Calculated properties

wurtzite AlN (space group P6_3mc, #186), Sc-N pair (Sc_{Al}–N_{i}), charge +2, spin 1/2, about Cs symmetry, nucleus: Sc with 6 N at 2.00 to 2.34 Å, part of the defect, 2.33 Å from the atom with the most spin | HSE06 hybrid DFT | net spin on the atom (in its Voronoi cell) 0.019 electrons | net s spin on the atom (in its PAW sphere) -0.001 electrons | net p spin on the atom (in its PAW sphere) -0.001 electrons | net d spin on the atom (in its PAW sphere) 0.015 electrons
amorphous mixed oxide of indium, gallium and zinc in the atomic proportions 3:2:1, Ga atom (bonded to 5 O; 2.84 Å from the defect) at interstitial H (charge -1; as H on metal; nearest metals Ga at 1.7 Å, Ga at 1.9 Å, Ga at 2.8 Å, Ga at 2.9 Å and In at 3.3 Å) | LAK on r2SCAN geometries (remark: such values missed their lab check; a learned potential made the glass; usually not the lowest form at this charge) | quadrupole coupling C_Q of ⁷¹Ga 13.8 MHz
bare Cu(110) slab, surface Cu atom (bonded to 11 Cu, and to Mo of the adsorbate; 1.1 Å below the adsorbate-free surface's top heavy atom) beside the adsorbed product of the step MoO2Cl2 → MoO2Cl* + Cl*, adsorbate coverage of 0.93 per nm² | r2SCAN+rVV10 (remark: not fully relaxed in its magnetic state; the product may have lower forms) | shortest bond length Cu-Cu 2.49 Å | longest bond length Cu-Cu 2.60 Å | bond length Cu-Mo (to the adsorbate) 2.64 Å
Ga2O3 (amorphous), O atom (neighbours Ga at 1.83 Å (which has 4 O), Ga at 1.86 Å (4 O), Ga at 1.96 Å (6 O); 3.93 Å from the defect) at an O vacancy with one H 2.4 Å away (charge -1; as H on metal; the missing O was bonded to 4 Ga; the metals nearest to the vacant site are Ga at 1.2 Å, Ga at 1.5 Å, Ga at 3.2 Å, Ga at 3.4 Å and Ga at 3.4 Å) | r2SCAN ΔSCF (remark: not checked against measurements; a learned potential made the glass; metals trap two of the electrons; without the cell's charged background, about 0.2 eV higher per unit of positive charge) | core-level O 1s binding-energy shift (relative to its element's mean in the defect-free film) -0.55 eV
WO3 (space group P21/c), Sc on W's site | r2SCAN meta-GGA (remark: this charge state isn't settled) | local moment on the Sc atom (charge +2, in its PAW sphere) 0.00 μB | local moment on the Sc atom (charge 0, in its PAW sphere) -0.02 μB
amorphous In-Ga-O with In:Ga = 1:2, Ga atom (bonded to 5 O; 3.26 Å from the defect) at interstitial H (charge -1; as a hydroxyl; nearest metals Ga at 2.5 Å, Ga at 2.6 Å, In at 2.9 Å, In at 3.1 Å and Ga at 3.3 Å) | r2SCAN meta-GGA (remark: not checked against measurements; a learned potential made the glass; it may ionize in a larger cell; metals trap two of the electrons, and in HSE06 such forms are almost never as stable as charge +1; without the cell's charged background, about 0.2 eV higher per unit of positive charge; with the core hole its sign may differ) | initial-state Ga 1s binding-energy shift (relative to its element's mean in the defect-free film) 0.33 eV | initial-state Ga 1s binding-energy shift (relative to the same atom without the defect) 0.14 eV
amorphous In-Ga-Zn oxide (In:Ga:Zn = 1:3:6), O atom (neighbours Ga at 1.86 Å (which has 4 O), Ga at 1.89 Å (4 O), In at 2.17 Å (7 O); 3.36 Å from the defect) at an O vacancy (charge +2; the missing O was bonded to 1 Ga and 2 Zn; nearest metals Zn at 2.3 Å, Zn at 2.4 Å, Zn at 2.9 Å, Ga at 3.0 Å and Ga at 3.1 Å) | r2SCAN with a full core hole (remark: such values missed their lab check; a learned potential made the glass; includes a lasting rearrangement of the glass) | shift of the onset of the O K-edge absorption (relative to the same atom without the defect) 0.26 eV | shift of the centroid of the O K-edge absorption (relative to the same atom without the defect) -0.28 eV
β-Si3N4 (space group P6_3/m, #176), vanadium atom occupying a Si lattice site, charge 0, spin 1/2, about Cs symmetry, nucleus: N with 2 Si at 1.71 to 1.72 Å and 1 V at 1.84 Å, 1.84 Å from the atom with the most spin, mean of 3 alike | HSE06 hybrid DFT | principal ¹⁴N hyperfine value (smallest in size) -4.20 MHz | principal ¹⁴N hyperfine value (middle in size) -6.16 MHz | principal ¹⁴N hyperfine value (largest in size) -9.16 MHz | core-polarization part of the isotropic ¹⁴N hyperfine coupling 1.46 MHz
wet-etch step in which aqueous OH⁻ breaks the Si-O bond of the SiO2 cluster model SiF3-OSiH3, no further explicit solvent waters, etchant at 1 M, associative pathway | ωB97M-V/SMD//B3LYP-D4 (remark: this method missed its lab check; with so few waters the separated reactants lie too high, so the etchant seems too reactive) | Gibbs energy of the reactant complex relative to the separated reactants (25 °C) 15.1 kJ/mol | Gibbs energy of the intermediate relative to the separated reactants (adduct, 25 °C) -135.1 kJ/mol | Gibbs energy of the second transition state relative to the separated reactants (Si-O breaks and H transfer, 25 °C) -42.3 kJ/mol | Gibbs energy of the product complex relative to the separated reactants (25 °C) -90.6 kJ/mol
gaseous SiCl2(OtBu), name: (tert-butoxo)dichlorosilicon | binary-encounter-Bethe (BEB) theory on G0W0 levels//ωB97X-D3(BJ) (remark: not checked against measurements) | electron energy at the peak of the ionization cross section 73 eV
substitutional In on the W site in amorphous Ta40W35Si25, mean across local environments, one per site | RPBE on r2SCAN geometries (remark: not checked against measurements; a learned potential made the glass; only 1 site gave a value; sites were chosen for an easy hop of the host's atom) | binding energy to a neighbouring W vacancy (positive if they attract) 0.07 eV | barrier to hop into a neighbouring W vacancy 0.94 eV | activation energy of the vacancy hop relative to W's own (barrier difference less binding) -1.71 eV
alpha-quartz SiO2 (space group P3221), Sn on Si's site next to interstitial Na, charge +1, atom: O with 1 Si at 1.63 Å, 1 Sn at 1.94 Å and 1 Na at 2.36 Å, 1.9 Å from the defect | HSE06 ΔSCF on r2SCAN geometries (remark: such values missed their lab check) | core-level O 1s binding-energy shift (relative to the perfect crystal) 0.64 eV
monoclinic HfO2 (space group P2_1/c, #14), Ca-Ti pair (Ca_{Hf}–Ti_{Hf}), charge -1, spin 1/2, about C1 symmetry, nucleus: Ca with 7 O at 2.19 to 2.53 Å, part of the defect, 4.51 Å from the atom with the most spin | DD-PBE0 on HSE06 geometries (remark: this charge is never the stable one) | quadrupole coupling eQVzz/h of ⁴³Ca -4.99 MHz | net spin on the atom (in its Voronoi cell) 0.006 electrons
HfO2(-111) (monoclinic, fluorinated surface, 18.3 F/nm²), reaction Hf(OiPr)* + F* + iPrOH(g) → Hf(OiPr)2* + HF(g) at a top Hf atom (originally bonded to 6 F; already out on the surface, 6.3 Å from its lattice site), on a reconstructed surface, cell area 1.31 nm² | RPBE//r2SCAN+rVV10 (remark: not checked against measurements; a state may be metastable; includes a rearrangement of the surface; the surface has many rebuilt forms, and lower ones may exist; the surface is metastable, as it has a lower form) | reaction energy of the ligand's uptake 0.52 eV
clean c-TaN(100) with a distorted structure, surface Ta atom (bonded to 4 N, and to O and C of the adsorbate; 0.5 Å below the adsorbate-free surface's top heavy atom; one of 2 alike) beside intact adsorbed CO2, adsorbate coverage of 0.65 per nm² | r2SCAN on r2SCAN+rVV10 geometries (remark: the thin slab distorts; the surface is metastable, as it has a lower form; a bond of the surface opens) | Bader charge of Ta (ground state) 1.85 e | Bader charge of Ta (with the core hole, counting its charge) 1.34 e
RP-phase Ba4Ti3O10, (001) film, in-plane biaxial strain of +2%, space group No. 42 (Fmm2), axes of the ideal parent RP cell, a ≤ b | DFT-LDA (remark: not checked against measurements; the cell is polar, so this may be a frozen ferroelectric's response) | ionic polarization from formal charges 20.2 μC/cm²
MgO (space group Fm-3m, #225), Sc-Sc pair (Sc_{Mg}–Sc_{Mg}), lowest formation energy configuration for each q | DD-r2SCAN (remark: the pair may not be bound; not checked against measurements) | transition level above valence band (+2/+1) 6.33 eV | pressure coefficient of the transition level's height above the valence band (+2/+1) -5 meV/GPa | pressure coefficient of the transition level's depth below the conduction band (+2/+1) 70 meV/GPa
amorphous Al2O3 film on amorphous InGa3Zn2O8, O atom (bonded to 3 Al at 1.80 to 2.06 Å; 5.1 Å from the defect's centre; 3.2 Å into the amorphous Al2O3 from the interface) at an O vacancy (charge 0; 1.2 Å into the amorphous Al2O3 from the interface) in a stack | PBEsol ΔSCF on HSE06 geometries (remark: atoms' shifts narrowly missed their lab check; one small model of the interface; includes a wider rearrangement of the stack; atoms move off their sites) | core-level O 1s binding-energy shift (relative to the mean line inside the amorphous Al2O3 without the defect) -0.01 eV | initial-state part of the O 1s shift (relative to the mean line inside the amorphous Al2O3 without the defect) 0.31 eV | final-state (screening) part of the O 1s shift (relative to the mean line inside the amorphous Al2O3 without the defect) -0.32 eV
gaseous MoCp2(OH), name: bis(cyclopentadienyl)(hydroxo)molybdenum | G0W0@ωB97X-D3(BJ)//ωB97X-D3(BJ) (remark: not checked against measurements) | binding energy of occupied level 19 (counted from the highest, with levels of like energy grouped) 18.3 eV | binding energy of occupied level 20 (counted from the highest, with levels of like energy grouped) 22.6 eV | binding energy of occupied level 21 (counted from the highest, with levels of like energy grouped) 26.8 eV | binding energy of occupied level 22 (counted from the highest, with levels of like energy grouped) 27.3 eV | binding energy of occupied level 23 (counted from the highest, with levels of like energy grouped) 27.6 eV | binding energy of occupied level 24 (counted from the highest, with levels of like energy grouped) 28.2 eV
V2N (space group P-31m, #162), Os at an interstitial site (Os_{i}) | optB86b-vdW on r2SCAN geometries (remark: not checked against measurements) | solution energy (against bulk Os) 5.31 eV
hexagonal La2O3 (space group P-3m1), C on O's site, net spin 1 μB at charge +1 and 2 μB at charge 0, in a metastable form at charge +1 | r2SCAN meta-GGA (remark: one charge is never the lowest (negative U); a lower electronic state was found) | mass-weighted displacement ΔQ between the charge states (+1/0) 2.32 amu^½ Å | largest displacement of an atom between the charge states (+1/0) 0.11 Å
a single In adatom at an A step (with a square microfacet) of Zn(0001) | transition-state theory on PBEsol with r2SCAN+rVV10's prefactor (remark: the same calculation in r2SCAN+rVV10 missed its lab check on barriers; the prefactor is assumed, and may be tenfold off) | rate per path of descending the step by exchange (25 °C) 4.6e+09 s⁻¹ | rate per path of descending the step by exchange (100 °C) 1.4e+10 s⁻¹ | rate per path of descending the step by exchange (250 °C) 5.1e+10 s⁻¹
bare amorphous Al2O3, C atom (bonded to 3 H and Ga; one of 2 alike) of intact adsorbed GaMe3, coverage 0.90 per nm² | HSE06 ΔSCF on r2SCAN+rVV10 geometries (remark: its lab check passed, but had no case like this; one small patch, and a learned potential made the glass; partly dissociated, with a bond stretched by over 18%; at best metastable, as a reacted form is lower) | core-level C 1s binding energy (from the vacuum level of the adsorbate-free surface, calibrated to one measured line) 289.72 eV
isolated O atom adsorbed on the bare (101) facet of anatase TiO2 | transition-state theory on r2SCAN+rVV10 (remark: this method missed its lab check on barriers) | rate per path of hopping in the second easiest direction (25 °C) 2.1e-13 s⁻¹ | rate per path of hopping in the second easiest direction (100 °C) 3.2e-08 s⁻¹ | rate per path of hopping in the second easiest direction (250 °C) 0.026 s⁻¹ | rate per path of hopping in the second easiest direction (400 °C) 51 s⁻¹